Calculated properties

According to r²SCAN, a Zn atom (neighbours O at 1.90, 1.92, 2.00 and 2.19 Å; nearest metal Ga at 3.06 Å; 2.63 Å from the defect) at interstitial H (charge +1; as a hydroxyl; nearest metals Zn at 2.4 Å, Ga at 2.5 Å, Zn at 2.6 Å, Ga at 2.6 Å and Zn at 2.8 Å) in amorphous GaZnO_x (Ga/Zn = 1/5) (remark: such values missed their lab check; a learned potential made the glass) has a ⁶⁷Zn NQCC (C_Q) of 26.4 MHz and an asymmetry parameter η of the electric field gradient tensor of 0.68. According to LAK on r2SCAN geometries, a Zn atom (bonded to 5 O; 3.53 Å from the defect) at an O vacancy (charge 0; the missing O was bonded to 3 In and 2 Zn; nearest metals Zn at 1.6 Å, In at 1.9 Å, In at 2.4 Å, Zn at 2.4 Å and In at 2.7 Å) in amorphous InZnO_x (In/Zn = 1/2) (remark: such values missed their lab check; a learned potential made the glass; includes a lasting rearrangement of the glass) has a ⁶⁷Zn NQCC (C_Q) of -7.6 MHz. According to r²SCAN, a Zn atom (bonded to 4 O at 1.98 to 2.04 Å) in amorphous In-Zn oxide (In:Zn = 1:3) (defect-free, quenched sample 5) (remark: such values missed their lab check; a learned potential made the glass; the sign means little, as η is near 1) has a ⁶⁷Zn NQCC (C_Q) of -15.2 MHz and an asymmetry parameter η of the electric field gradient tensor of 0.92. At the r²SCAN level, a Zn atom (bonded to 4 O at 1.94 to 2.03 Å) in amorphous 1:3:6 indium-gallium-zinc oxide (quenched structure 5, no defects) (remark: such values missed their lab check; a learned potential made the glass) shows a ⁶⁷Zn NQCC (C_Q) of -21.2 MHz and an asymmetry parameter η of the electric field gradient tensor of 0.55. At the HSE06 on r2SCAN geometries level, a Zn atom (bonded to 4 O; 2.68 Å from the defect) at interstitial H (charge -1; as a hydroxyl; nearest metals Zn at 2.4 Å, Zn at 2.6 Å, Zn at 2.7 Å, Zn at 2.9 Å and Zn at 3.0 Å) in amorphous In-Zn oxide (In:Zn = 1:5) (remark: such values missed their lab check; a learned potential made the glass; it may ionize in a larger cell; metals trap two of the electrons, and in HSE06 such forms are almost never as stable as charge +1) shows a ⁶⁷Zn NQCC (C_Q) of 20.3 MHz. At the LAK on r2SCAN geometries level, a Zn atom (bonded to 3 O; to 4 O without the defect; 1.66 Å from the defect) at an O vacancy (charge 0; the missing O was bonded to 4 Zn; nearest metals Zn at 1.6 Å, Zn at 1.7 Å, Zn at 1.8 Å, Zn at 1.8 Å and Ga at 3.5 Å) in amorphous In-Ga-Zn oxide (In:Ga:Zn = 1:1:4) (remark: such values missed their lab check; a learned potential made the glass; the sign means little, as η is near 1) shows a ⁶⁷Zn NQCC (C_Q) of 11.4 MHz. At the r²SCAN level, a Zn atom (neighbours O at 1.96, 2.00, 2.18 and 2.29 Å; H at 1.57 Å; nearest metal Ga at 2.94 Å; 1.57 Å from the defect) at interstitial H (charge -1; as H on metal; nearest metals Zn at 1.6 Å, In at 2.0 Å, In at 2.7 Å, Ga at 3.1 Å and In at 3.4 Å) in amorphous 3:1:1 indium-gallium-zinc oxide (remark: such values missed their lab check; a learned potential made the glass; usually not the lowest form at this charge; the sign means little, as η is near 1) shows a ⁶⁷Zn NQCC (C_Q) of -21.1 MHz and an asymmetry parameter η of the electric field gradient tensor of 0.94. At the HSE06 on r2SCAN geometries level, a Zn atom (bonded to 4 O at 1.96 to 2.06 Å) in amorphous 5:1:6 indium-gallium-zinc oxide (quenched structure 6, no defects) (remark: such values missed their lab check; a learned potential made the glass) shows a ⁶⁷Zn NQCC (C_Q) of 21.1 MHz.